First-principles data

- SnCrEu$_{2}$O$_{6}$ [Fm$\bar{3}$m]: r2SCAN+U volume per atom 12.3 Å³ per atom
- TaNbW2 [F-43m]: r²SCAN volume per atom 16.8 Å³ per atom
- Zn$_{4}$Pt$_{3}$Mg$_{2}$ [C2/m]: r²SCAN real part of the dielectric function at 633 nm -6.9, ε$_{2}$ at 633 nm 15
- RhNi$_{3}$Ge$_{2}$ [Pmc2$_{1}$]: r²SCAN number of 3d electrons per nickel atom in filled states 8.9, normalized first moment of the occupied Ni 3d projected density of states about E$_{F}$ -2.00 eV, number of 4d electrons per rhodium atom in filled states 8.4, normalized first moment of the occupied Rh 4d projected density of states about E$_{F}$ -2.87 eV, number of 4s electrons per germanium atom in filled states 1.4, normalized first moment of the occupied Ge 4s projected density of states about E$_{F}$ -9.98 eV